First-principles data

| Crystal | System | Theory | Remark | Stable charge with the Fermi level at the VBM of orthorhombic Hf0.5Zr0.5O2 [e] | Stable charge with the Fermi level at the CBM of orthorhombic Hf0.5Zr0.5O2 [e] |
|---|---|---|---|---|---|
| V_O near the orthorhombic Hf0.5Zr0.5O2(100)/amorphous SiO2 interface | 4.4 Å into the amorphous SiO2 from interface 1, at a site bonded to 2 Si | HISS | one site in one model; shallow levels aren't counted | 2 | 0.00 |